DFT results

Calculations on Ba substituting for Mg in MgVI4 (space group R-3m) (1 in 4) with DFT-LDA yield a computed widest gap near the Fermi level of 0.793 eV and a computed gap between filled and empty levels of 0.793 eV. With rigid-ion Morse (force field), we obtain for BaSrSn3O8 (space group Cm) a bulk modulus of 91 GPa. Calculations on Mg4IrRhSn2 (space group P-6m2) with PBEsol+DMFT yield a largest lasting moment of a d shell in the paramagnet of 0.021 μB and a largest instantaneous moment of a d shell of 1.008 μB. With optB88-vdW, we obtain for Lu_{Ti} in osbornite (titanium(III) nitride) (substituted fraction x = 1/16) a substitution energy of 0.57 eV.